{"formula": "metathesis reaction Zn(CH3)2 + BH3 → ZnH(CH3) + BH2CH3 in the gas phase", "xc": "ωB97X-D3(BJ)", "Zn–H internuclear separation for the new bond in the first-listed product [Å]": 1.54, "Mayer bond order between the newly bonded Zn and H atoms in the first product": 0.94, "Hirshfeld partial charge on the Zn atom of the first product [e]": 0.41, "length of the new boron–carbon bond in the second reaction product [Å]": 1.56, "MBO of the newly formed B–C bond in product 2": 1.16, "Hirshfeld (stockholder) charge on the second product's B atom [e]": 0.18}